Calculated properties

tetragonal barium titanate, Si replacing Ti (Si_Ti) by DD-RSH-CAM (remark: the perfect host is probably unstable at 0 K) => lowest stable defect charge state 0.00 e
gaseous ZrMeCl⁻, doublet, anion of: chloro(methyl)zirconium by ωB97X-D3(BJ) => net Hirshfeld charge on the Zr atom -0.22 e, methyl ligand charge (Hirshfeld) -0.40 e, net Hirshfeld charge on the Cl atom -0.39 e, Zr Hirshfeld spin population 0.98, CH3 spin population (Hirshfeld) 0.01, Cl Hirshfeld spin population 0.01
β-gallium oxide, C at an interstitial site (C_i), total magnetic moment 0 μB for q = +2 and 1 μB for q = +1 by HSE06 + one-dimensional multiphonon theory (remark: one charge is never the lowest (negative U); from an extrapolated curve; other routes probably dominate; such values missed their lab check badly, and real capture can be far faster) => direct non-radiative multiphonon capture cross-section for electrons at 300 K, defect initially in charge state +2 3.4e-17 cm², direct non-radiative multiphonon capture cross-section for electrons at 150 K, defect initially in charge state +2 5.1e-18 cm², direct non-radiative multiphonon capture cross-section for electrons at 450 K, defect initially in charge state +2 1e-16 cm², electron capture coefficient C_n at 300 K by direct multiphonon capture, initial charge state +2 7.7e-10 cm³/s, E_a of the electron capture cross section around 300 K, defect initially in charge state +2 0.08 eV
single F adatom on clean AlN(10-10) by GGA-PBEsol (remark: the same calculation in r2SCAN+rVV10 missed its lab check on barriers; the saddle is unconfirmed) => hopping diffusion barrier E_hop along the lowest-barrier direction 0.359 eV
Ru2 Si1 [Pnma], cell setting with b < a < c by r2SCAN meta-GGA => lattice parameter a 5.265 Å, lattice parameter b 4.005 Å, c 7.392 Å
amorphous SiO2 with 4.1 OH per nm², reaction O-H* + MoCl5 → O-MoCl4* + HCl at a full inhibitor layer of butyl(dimethylamino)dimethylsilane (bound by SiMe2(nBu)(NMe2) + H* → SiC6H15* + C2H7N; 2.1 per nm²), less one molecule per cell,, 1.45 nm² cell by optB88-vdW//r2SCAN+rVV10 (remark: not checked against measurements; one patch of a glass that a learned potential made; the slab has a lower form) => ΔE‡ relative to the separated reactants -0.17 eV, transition-state energy relative to the adsorbed state 0.74 eV, shift of the transition-state energy by the inhibitor, inhibited less uninhibited surface, each at its best site 0.45 eV, energy of the adsorbed products relative to the separated reactants -0.79 eV, ΔE_r for non-interacting reactants going to non-interacting products -0.38 eV
gaseous SnH3F by PBE0-D3(BJ) => μ 2.75 D, HOMO energy, E_HOMO -9.40 eV, calculated E_gap (HOMO-LUMO) 8.45 eV, ZPVE 57.5 kJ mol⁻¹, absolute entropy at 298 K (standard state) 265 J/(mol K), harmonic frequency of the mode with the highest IR intensity 1971 cm-1
the reaction CH4* → CH3* + H* on Mo(110) by RPBE//rev-vdW-DF2 (remark: not checked against measurements) => energy of reaction with all species adsorbed separately -0.33 eV